DFT results

[r2SCAN meta-GGA] YRh(BO3)2 in R-3, no. 148: calculated band gap = 2.24 eV
[r2SCAN meta-GGA] PdPt2Au in Cmmm: net spin moment = 0.00 μB per atom
[r2SCAN meta-GGA] ordered Ba0.6Ca0.4O in P3, no. 143: crystallographic density D_x = 5.10 g/cc, E_compound − E_competing phases = 55 meV atom⁻¹, cohesive energy = 5.34 eV atom⁻¹
[r2SCAN meta-GGA] Ta3Fe2Si in C2/m, no. 12: crystallographic density D_x = 13.07 g/cc, E_compound − E_competing phases = 20 meV atom⁻¹, cohesive energy = 6.65 eV atom⁻¹, Fermi-level density of states = 0.51 per eV per atom